DFT results

Task: estimate the HSE06 at r²SCAN's lattice result for a Si(Hf)-O(i) pair in monoclinic HfO2 (charge 0, at a 4-fold site of O, C1 symmetry, local vibrational mode: the 2nd highest of 2, mainly a stretch of O-Si) (remark: its lab check passed, but had no case like this; may lie within the host's longitudinal optical band).
Answer: harmonic vibrational frequency 851 cm⁻¹

Q: What does ωB97X-D3(BJ) give for gaseous AlHI⁻ (singlet, anion of: hydridoiodoaluminium)?
A: The harmonic wavenumber of normal mode 1 of 3 in order of increasing frequency is 232 cm⁻¹, the harmonic wavenumber of normal mode 2 of 3 in order of increasing frequency is 591 cm⁻¹ and the harmonic wavenumber of normal mode 3 of 3 in order of increasing frequency is 1511 cm⁻¹.

Task: estimate the PBEsol result for the band of the bend of GeH bonded to three Si (2 modes per cell) at the reacting site before the step Cl* + H* → HCl(g) (at neighbouring atoms of two dimers in one row (Ge-Cl and Ge-H)) on otherwise clean Si(001)-2×1 (2.4 nm² cell).
Answer: harmonic vibrational frequency (intensity-weighted average) 530 cm⁻¹

Q: What does rev-vdW-DF2 give for the band of the N-H stretch of weakly hydrogen-bonded NH bonded to two Si (one mode per cell) at the reacting site before the step N-H* + SiMe2(NMe2)2 → N-SiMe(NMe2)2* + CH4 on β-Si3N4(0001) with NH2 and NH coverages of 6.0 and 6.0 nm⁻² (cell area 1.5 nm²) (remark: such values missed their lab check in r2SCAN+rVV10)?
A: The harmonic frequency is 3261 cm⁻¹.

Q: What does HSE06 at r²SCAN's lattice give for C on O's site next to C on O's site in HfZrO4 (space group Pc) (polar orthorhombic phase, Hf and Zr in alternate (001) planes, charge -2, at a 4-fold site of O and a 3-fold site of O, C1 symmetry, local vibrational mode: the 2nd highest of 2, an asymmetric Hf-C-Zr stretch) (remark: its lab check passed, but had no case like this; may lie within the host's longitudinal optical band)?
A: The harmonic vibrational frequency is 801 cm⁻¹.

Q: What does PBEsol give for the band of the bend of CH bonded to two C (the 4th highest in wavenumber of 6 such; 2 modes per cell) at the reacting site after the step O-H* + SiPh(OMe)3 → O-SiPh(OMe)2* + MeOH on amorphous SiO2 with 4.1 OH per nm² (1.5 nm² cell) (remark: such values missed their lab check in r2SCAN+rVV10; one small patch, and a learned potential made the glass; the product may have lower forms)?
A: The harmonic vibrational frequency (intensity-weighted average) is 982 cm⁻¹.

Q: What does r²SCAN+rVV10 give for the band of the umbrella of SiH3 bonded to O (one mode per cell) at the reacting site after the step O-H* + SiH3(NSi2H6) → O-SiH3* + disilazane on hydroxylated α-Al2O3(0001) with a bridging OH density of 15.3 nm⁻² (cell area 1.4 nm²) (remark: such values missed their lab check in r2SCAN+rVV10; the product may have lower forms)?
A: The harmonic frequency is 1045 cm⁻¹ and the harmonic wavenumber ν̃ of the deuterated analogue (D instead of H) is 766 cm⁻¹.

Task: estimate the PBEsol result for the band of the Ge-H stretch of GeH bonded to two Ge and Si (one mode per cell) at the reacting site after the step Si-H* + Hf(NMe2)4 → Si-Hf(NMe2)3* + HNMe2 on Si0.5Ge0.5(100)-(2×1), with one H on each dimer atom (1.2 nm² cell) (remark: one random arrangement of the alloy; the product may have lower forms).
Answer: harmonic frequency 1954 cm⁻¹

Q: What does PBEsol give for the band of the C-H stretch of CH2 bonded to C and N (the higher in wavenumber of 2 such; one mode per cell) at the reacting site after the step O-H* + Hf(NEtMe)4 → O-Hf(NEtMe)3* + HNEtMe on (OH + H)/Ge(100)-(2×1) with one pair on every dimer and all pairs oriented alike along the row (cell area 1.3 nm²) (remark: the product may have lower forms)?
A: The harmonic frequency is 2954 cm⁻¹.

Task: estimate the ωB97X-D3(BJ) result for gaseous NiCl(OH)⁻ (doublet, anion of: chloro(hydroxo)nickel).
Answer: harmonic wavenumber of normal mode 1 of 6 in order of increasing frequency 109 cm⁻¹, harmonic wavenumber of normal mode 2 of 6 in order of increasing frequency 150 cm⁻¹, harmonic wavenumber of normal mode 3 of 6 in order of increasing frequency 324 cm⁻¹, harmonic wavenumber of normal mode 4 of 6 in order of increasing frequency 575 cm⁻¹, harmonic wavenumber of normal mode 5 of 6 in order of increasing frequency 679 cm⁻¹ and harmonic wavenumber of normal mode 6 of 6 in order of increasing frequency 3860 cm⁻¹

Task: estimate the r²SCAN result for a C(Si)-H(i) pair in 4H-SiC (4H polytype, charge +1, Cs symmetry, local vibrational mode: the 6th highest of 6, mostly of atoms other than the defect's H and C, in a phonon gap) (remark: its lab check passed, but had no case like this).
Answer: harmonic vibrational frequency 658 cm⁻¹ and wavenumber ν̃ in the harmonic approximation (C-13 replacing one C-12 atom 1.53 Å away from the defect's C) 646 cm⁻¹

Q: What does ωB97X-D3(BJ) give for gaseous V(NH2)⁺ (quartet, cation of: amidovanadium)?
A: The harmonic wavenumber of normal mode 1 of 6 in order of increasing frequency is 565 cm⁻¹, the harmonic wavenumber of normal mode 2 of 6 in order of increasing frequency is 658 cm⁻¹, the harmonic wavenumber of normal mode 3 of 6 in order of increasing frequency is 749 cm⁻¹, the harmonic wavenumber of normal mode 4 of 6 in order of increasing frequency is 1582 cm⁻¹, the harmonic wavenumber of normal mode 5 of 6 in order of increasing frequency is 3514 cm⁻¹ and the harmonic wavenumber of normal mode 6 of 6 in order of increasing frequency is 3598 cm⁻¹.